DFT results

r²SCAN run on Sr2Rh [Fm-3m] (remark: without LO-TO splitting) finished: highest optical phonon frequency at Γ = 125 cm^-1
r²SCAN run on trigonal ScInAlN3 [P3m1, trigonal], uniaxially strained by -0.75% along [1-100] (remark: without LO-TO splitting) finished: highest optical phonon frequency at Γ = 687 cm^-1